DFT results

According to PBEsol, rhombohedral BaIrRhCu (space group R3m) has an elastic stiffness constant C$_{12}$ of 98.33 GPa, an elastic stiffness constant C$_{13}$ of 18.73 GPa, an elastic stiffness constant C$_{33}$ of 126.5 GPa, an elastic stiffness constant C$_{44}$ of 9.79 GPa, a maximum site-projected spin moment of 0.344 μ_B and a Hill-averaged Poisson ratio of 0.329.

According to PET-OMat-S (machine-learned potential), NaIn2I3 (space group Immm) (remark: without LO-TO splitting) has a highest phonon wavenumber at q = 0 (without LO–TO splitting) of 115 1/cm.

At the SevenNet-l3i5 (machine-learned potential) level, a neutral Y vacancy (next to 6 S) in trigonal Y$_3$SeS$_2$ (space group P$\bar{3}$m1) (24-atom host supercell, chemical potentials taken from the elemental phases) shows a defect formation enthalpy ΔH$_f$ of 1.5 eV.

At the rev-vdW-DF2 level, a two-dimensional crystal of monoclinic ordered W$_{0.2}$Mo$_{0.8}$SSe (space group Cm) (1-layer slab) shows a calculated E$_g$ (direct) of 1.617 eV.

At the PBEsol level, the (010) surface of RbAgH2Br4 (space group I222) (12.1 Å film) shows a valence band maximum below the vacuum level of 5.9 eV.

According to HSE06, a (010)-oriented surface of β-silver gallate (film thickness 3.5 Å) has an electron affinity of 4.3 eV.

At the HSE06+D3(BJ) level, a sheet of NbVS5 (space group P21/m) (1 layer) shows a calculated bandgap energy of 0.0 eV.

At the BLYP level, SrIn5 (space group P6/mmm) shows a mean density of states in a window of roughly ±0.2 eV centred on E$_F$ of 0.486 states/eV per atom.

According to PBEsol, a neutral Te-on-Bi antisite defect (6-fold site) in triclinic Bi$_2$Te$_2$S (space group P$\bar{1}$) (30-atom host supercell, chemical potentials taken from the elemental phases) (remark: doubtful) has a defect formation enthalpy ΔH$_f$ of 0.6 eV.

At the PET-OMat-S (machine-learned potential) level, a (100)-oriented surface of tetragonal Sc$_4$FeCo$_3$ (space group I4/mmm) (film thickness 8.7 Å) shows a surface energy σ of 1.6 J/m2.

At the r²SCAN level, a (100)-oriented surface of monoclinic Fe$_4$Pt$_2$Pd$_2$Ni (space group C2/m) (film thickness 16.1 Å) shows a surface energy σ of 2.0 J/m2.

At the MS0 level, a substitutional Al impurity at the Ga site (site 2 of 5) in triclinic ordered In$_{0.375}$Ga$_{0.625}$As$_{0.875}$Sb$_{0.125}$ (space group P1) (1-in-10 replacement) (remark: doubtful: it includes the strain energy of another functional's geometry) shows a substitution energy of -0.5 eV.